{"formula": "KNaCaHgBiP", "sg": "Pmc2₁", "xc": "r2SCAN+rVV10", "calculated density [g cm⁻³]": 5.54, "cohesive energy (E_coh) [eV per atom]": 2.48, "density of states at the Fermi level [per eV per atom]": 0.002}
{"formula": "Mg₂VO₄", "sg": "I4₁/amd", "xc": "r2SCAN+U", "calculated density [g cm⁻³]": 3.76, "formation energy with respect to competing phases [meV per atom]": 43, "measured": "Mg2VO4 (spinel, Fd-3m): density = 3.66 g/cm³ (X-ray density)"}
{"formula": "Li5Mg2Nb5Ag6Sn2", "sg": "P4/mmm", "xc": "r2SCAN meta-GGA", "calculated density [g cm⁻³]": 6.77, "cohesive energy (E_coh) [eV per atom]": 3.50, "density of states at the Fermi level [per eV per atom]": 0.45}
{"formula": "TaFe2Ru9Ga2Al4", "sg": "P-1", "xc": "r2SCAN meta-GGA", "calculated density [g cm⁻³]": 9.91, "formation energy with respect to competing phases [meV per atom]": 13, "cohesive energy (E_coh) [eV per atom]": 5.74, "density of states at the Fermi level [per eV per atom]": 0.68}
{"formula": "KPbInMoO₆", "sg": "R3", "xc": "r2SCAN meta-GGA", "calculated density [g cm⁻³]": 6.91, "formation energy with respect to competing phases [meV per atom]": 95, "cohesive energy (E_coh) [eV per atom]": 4.74}
{"formula": "RaPbF₆", "sg": "P2₁/c", "xc": "r2SCAN meta-GGA", "calculated density [g cm⁻³]": 7.39, "formation energy with respect to competing phases [meV per atom]": -75, "cohesive energy (E_coh) [eV per atom]": 4.14}
{"formula": "Ba₂Pd", "sg": "I4₁/amd", "xc": "r2SCAN meta-GGA", "calculated density [g cm⁻³]": 4.58, "formation energy with respect to competing phases [meV per atom]": 20, "cohesive energy (E_coh) [eV per atom]": 3.16, "density of states at the Fermi level [per eV per atom]": 0.60}
{"formula": "BaAgP3", "sg": "R-3m", "xc": "DFT-LDA", "calculated density [g cm⁻³]": 4.65, "formation energy with respect to competing phases [meV per atom]": 185, "density of states at the Fermi level [per eV per atom]": 0.05}
{"formula": "AcGaN2", "sg": "P3121", "xc": "r2SCAN meta-GGA", "calculated density [g cm⁻³]": 8.30, "formation energy with respect to competing phases [meV per atom]": 15, "cohesive energy (E_coh) [eV per atom]": 5.00}
{"formula": "CuTiMoO6", "sg": "C2", "xc": "r2SCAN meta-GGA", "calculated density [g cm⁻³]": 5.00, "cohesive energy (E_coh) [eV per atom]": 5.60}
{"formula": "Au5HgSi", "sg": "P4/mmm", "xc": "r2SCAN meta-GGA", "calculated density [g cm⁻³]": 15.88, "formation energy with respect to competing phases [meV per atom]": 44, "cohesive energy (E_coh) [eV per atom]": 3.15, "density of states at the Fermi level [per eV per atom]": 0.31}
{"formula": "FePt2TaO8", "sg": "Immm", "xc": "r2SCAN+U", "calculated density [g cm⁻³]": 9.45, "formation energy with respect to competing phases [meV per atom]": 23}
{"formula": "NaBi₂", "sg": "P6/mmm", "xc": "r2SCAN+rVV10", "calculated density [g cm⁻³]": 7.98, "formation energy with respect to competing phases [meV per atom]": 74, "cohesive energy (E_coh) [eV per atom]": 2.26, "density of states at the Fermi level [per eV per atom]": 0.44}
{"formula": "Cs₄TeCl₂", "sg": "Cmmm", "xc": "r2SCAN+rVV10", "calculated density [g cm⁻³]": 3.56, "cohesive energy (E_coh) [eV per atom]": 2.90}
{"formula": "Tl₂PbO₂", "sg": "Cm", "xc": "rev-vdW-DF2", "calculated density [g cm⁻³]": 10.02, "density of states at the Fermi level [per eV per atom]": 0.016}
{"formula": "FeZn", "sg": "P4/mmm", "xc": "r2SCAN meta-GGA", "calculated density [g cm⁻³]": 8.04, "formation energy with respect to competing phases [meV per atom]": 10, "cohesive energy (E_coh) [eV per atom]": 3.08, "density of states at the Fermi level [per eV per atom]": 0.40}
{"formula": "Mn₂PtO₆", "sg": "P3̄1m", "xc": "r2SCAN+U", "calculated density [g cm⁻³]": 7.74, "formation energy with respect to competing phases [meV per atom]": 26}
{"formula": "Tl₂SbTe", "sg": "Fm3̄m", "xc": "r2SCAN meta-GGA", "calculated density [g cm⁻³]": 9.02, "formation energy with respect to competing phases [meV per atom]": 356, "cohesive energy (E_coh) [eV per atom]": 2.16, "density of states at the Fermi level [per eV per atom]": 0.63}
{"formula": "MgVSiO₄", "sg": "Pnma", "xc": "r2SCAN+U", "calculated density [g cm⁻³]": 3.73, "formation energy with respect to competing phases [meV per atom]": 2}
{"formula": "ScHf7Os8", "sg": "P4/mmm", "xc": "r2SCAN meta-GGA", "calculated density [g cm⁻³]": 17.19, "formation energy with respect to competing phases [meV per atom]": -2, "cohesive energy (E_coh) [eV per atom]": 7.85, "density of states at the Fermi level [per eV per atom]": 0.15}
{"formula": "BaSb₂", "sg": "P2₁/m", "xc": "r2SCAN+rVV10", "calculated density [g cm⁻³]": 5.96, "formation energy with respect to competing phases [meV per atom]": -8, "cohesive energy (E_coh) [eV per atom]": 3.49, "density of states at the Fermi level [per eV per atom]": 0.08}
{"formula": "YSi₃O₂", "sg": "P3̄m1", "xc": "r2SCAN meta-GGA", "calculated density [g cm⁻³]": 3.47, "formation energy with respect to competing phases [meV per atom]": 72, "cohesive energy (E_coh) [eV per atom]": 5.92}
{"formula": "K₅Cu₃O₄", "sg": "P1̄", "xc": "r2SCAN+U", "calculated density [g cm⁻³]": 2.93, "formation energy with respect to competing phases [meV per atom]": 28}
{"formula": "AgBe2AlO4", "sg": "R-3m", "xc": "r2SCAN meta-GGA", "calculated density [g cm⁻³]": 5.09, "formation energy with respect to competing phases [meV per atom]": 16, "cohesive energy (E_coh) [eV per atom]": 5.74}